First-principles data

At the BEEF-vdW level, CuO (P42/mmc, No. 131) (on the lattice of AgO) shows a calculated band gap of 0.00 eV.

At the HISS level, Pt2AuZn3 (P4/mmm, No. 123) (at 3 GPa) shows a calculated band gap of 0.00 eV.

According to r2SCAN+D4, enargite-type Cu3PS4 (-0.8% biaxial strain in the (001) plane) has a calculated band gap of 1.39 eV.

At the GW (G0W0@PBE) level, AuNCO (Cmcm, No. 63) shows a calculated band gap of 2.04 eV.